Simulation summary

GW (G0W0 from PBE) gives tetragonal ZrHf₃O₈ (space group P-4m2) a computed smallest valence-to-conduction band gap at the same k-point of 6.015 eV.
DFT-LDA gives a 2D form of PbO (biaxial in-plane strain ε = +0.5%) a computed smallest valence-to-conduction band gap at the same k-point of 2.883 eV.
HSE06+D3(BJ) gives rhombohedral LaAlO3 (space group R-3c) a computed smallest valence-to-conduction band gap at the same k-point of 5.610 eV. As measured, it has a band gap of 5.6 eV (perovskite).
HSEsol predicts that rhombohedral Zr₄HfO₁₀ (space group R-3m) has a computed smallest valence-to-conduction band gap at the same k-point of 5.285 eV.